the aqueous equilibrium [Sn(SO4)(H2O)3] ⇌ [Sn(SO4)(OH)(H2O)2]⁻ + H⁺, ligand, in any protonation state: sulfate / ωB97M-V/SMD//B3LYP-D4 with 12 explicit outer waters plus a DLPNO-CCSD(T) correction found without them (remark: the same calculation in ωB97M-V/SMD missed its lab check; the method's mean absolute error on like measurements is 1.9 log units) / acid dissociation exponent at 25 °C: 3.4
initially bare Cu(111), then modified (added F: 4.6 per nm²), recoil ejection of Cu from the surface, kick along the outward normal to the Cu atom, which has 9 Cu-Cu and 1 Cu-F bonds to the surface and lies 1.45 Å below the highest atom, 0.66 nm² cell at 0 K, one trajectory after a recoil of 5.57 eV / r2SCAN molecular dynamics (remark: may be off, as the trajectory didn't conserve energy well) / kinetic energy of the copper atom's motion normal to the surface at 14.14 fs into the trajectory: 5.01 eV / kinetic energy of the copper atom's motion normal to the surface at 26.02 fs into the trajectory: 4.21 eV / kinetic energy of the copper atom's motion normal to the surface at 41.41 fs into the trajectory: 3.49 eV / kinetic energy of the copper atom's motion normal to the surface at 58.52 fs into the trajectory: 2.65 eV / kinetic energy of the copper atom's motion normal to the surface at 77.91 fs into the trajectory: 1.84 eV / kinetic energy of the copper atom's motion normal to the surface at 100.79 fs into the trajectory: 1.20 eV
α-cristobalite SiO<sub>2</sub>(101) with 2.4 –OSiMe3 and 2.4 OH per square nanometre, reaction O-H* + ZnEt2 → O-ZnEt* + C2H6 (first ligand exchange), simulation box cross-sectional area: 1.63 nm2 / RPBE//r2SCAN+rVV10 (remark: not checked against measurements) / energy of adsorption of the unreacted species (exothermic taken as negative): 0.89 eV / ΔE<sub>rxn</sub> (separated reactants → separated products): -0.46 eV / pre-desorption reaction energy E<sub>rxn</sub> (vs. separated reactants): -0.09 eV / energy required to desorb the gaseous product: -0.37 eV
CO adsorbed on silicon-terminated IrSi(011) (lattice axes b < a < c) with a precoverage of 15.3 Si per nm², slab area 1.57 × 10⁻¹⁴ cm² per cell / RPBE//rev-vdW-DF2 (remark: the same calculation in rev-vdW-DF2 missed its lab check on clean surfaces; the surface itself rearranges; the layer is metastable) / adsorption energy, with more negative values meaning stronger binding: -0.20 eV / coverage-induced change in adsorption energy from the clean surface (positive if weaker): 0.88 eV
amorphous GaZnO_x (Ga/Zn = 2/1), O atom (bonded to 2 Ga and 1 Zn; 2.77 Å from the defect) at an O vacancy (charge 0; the missing O was bonded to 2 Ga and 2 Zn; nearest metals Ga at 1.6 Å, Ga at 1.8 Å, Zn at 2.5 Å, Zn at 2.6 Å and Zn at 2.8 Å) / LAK on r2SCAN geometries (remark: such values missed their lab check; a learned potential made the glass) / NQCC C_Q for ¹⁷O: -3.64 MHz
Hf<sub>2</sub>Si<sub>2</sub>O<sub>5</sub>N<sub>2</sub> (amorphous), one N2 molecule, most favorable site in one cell, center to nearest glass atom 2.57 Å before insertion, shortest contact after insertion 2.50 Å for N–O / r2SCAN+rVV10 (remark: not checked against measurements; a learned potential made the glass) / ΔE<sub>sol</sub> (free gas → dissolved state, negative if exothermic): 0.87 eV / zero-point energy (ZPE) contribution to the energy of solution: 0.07 eV
titanium (space group P6<sub>3</sub>/mmc), substitutional Co solute on the Ti site at the (0001) deformation fault (I2) / r2SCAN (remark: this method missed its lab check; a lower structure may be missing; this method probably overstates the magnetism) / Δγ per 1% of sites (dilute random solution estimate): -17.6 mJ/m²
the aqueous equilibrium [TiO(OH)4]²⁻ + C6H5NO2 ⇌ [TiO(C6H4NO2)(OH)3]²⁻ + H2O, ligand, in any protonation state: picolinate / ωB97M-V/C-PCM//B3LYP-D4 with no outer waters (remark: not checked against measurements, and ωB97M-V/SMD's mean absolute error on binding constants is 9.3 log units) / log K value for the reaction at 25 °C: 11.7
H_i in a-In-Ge-O (In:Ge = 5:1), site-averaged (3 sites), 1 In around each site / HSE06 (remark: a learned potential made the glass; not checked against measurements; in r2SCAN it would probably ionise first at some sites) / lowest saddle-point energy relative to the initial site for one H hop between metals, q = -1: 0.88 eV
a-InGaZnO<sub>4</sub>, O atom (bonded to 2 In, 1 Ga and 1 Zn; 2.41 Å from the defect) at an O vacancy holding one H (charge -1; as H on metal; the missing O was bonded to 3 In; nearest metals In at 1.7 Å, In at 1.8 Å, In at 2.2 Å, Zn at 3.1 Å and In at 3.2 Å) / LAK on r2SCAN geometries (remark: such values missed their lab check; a learned potential made the glass; it may ionize in a larger cell; metals trap two of the electrons, and in HSE06 such forms are almost never as stable as charge +1) / NQCC C_Q for ¹⁷O: -1.38 MHz
splitting of chemisorbed SiBrI<sub>3</sub> into adsorbed SiI<sub>3</sub> and a bromine adatom on Si-terminated Mo<sub>5</sub>Si<sub>3</sub>(110) / harmonic transition-state theory on optB88-vdW//rev-vdW-DF2 (remark: the same calculation in rev-vdW-DF2 missed its lab check on barriers) / log10(k<sub>f</sub>/s⁻¹) at 200 °C: 8.5 / log10(k<sub>f</sub>/s⁻¹) at 300 °C: 9.2 / log10(k<sub>f</sub>/s⁻¹) at 400 °C: 9.7 / log10 of the reverse rate constant in s⁻¹ at 300 °C, per site at unit coverages: 5.2 / log10 of the fraction of gas-phase collisions with the surface that lead to reaction at 300 °C: 0.0
silicon (space group Fd-3m), gallium interstitial at the 90° Shockley partial, Burgers vector 1/6⟨112⟩, line along ⟨110⟩, glide plane (111), core structure: glide set, with the single-period reconstruction, one defect per 15.4 Å of line / dielectric-dependent r2SCAN hybrid on r2SCAN geometries (remark: the same calculation in r2SCAN missed its lab check; the clean core has a lower form, which was corrected for) / binding energy to the dislocation (positive = attractive) for a mid-gap Fermi level, charge state 0 at the core and +1 in the bulk: 1.04 eV